First-principles data

Q: What does r2SCAN give for O$_{13}$Pb$_4$Sn$_2$Ta$_2$ [Imm2]?
A: The formation energy is -2.12 eV/atom.

Q: What does HSE06 give for Cs$_3$H$_4$I$_4$Rb$_5$S$_4$ [R3m]?
A: The theoretical band gap is 4.57 eV.

Task: estimate the r2SCAN+D4 result for C$_3$Cl$_2$Hf$_2$Zr$_2$ [P-3m1].
Answer: volume 15.7 Å³/atom

Q: What does the Boltzmann equation for a metal (on r2SCAN's electron-phonon coupling, with PBEsol's spin-orbit correction) give for B$_2$Hf$_2$N$_2$Sc [P6$_3$/mmc] (spin-orbit: if heavy)?
A: The phonon-limited resistivity at 300 K in r2SCAN, with any correction for spin-orbit coupling is 26.64 μΩ cm, the phonon-limited resistivity at 300 K along the best direction is 22.37 μΩ cm, the ratio of the highest to the lowest resistivity by direction is 1.92, the mean free path of electrons at 300 K in r2SCAN, with any correction for spin-orbit coupling is 7.2 nm, the Drude lifetime of the electrons at 300 K in r2SCAN, with any correction for spin-orbit coupling is 11.1 fs and the resistivity at 300 K of a square wire 8 nm wide in r2SCAN, with any correction for spin-orbit coupling is 38.1 μΩ cm.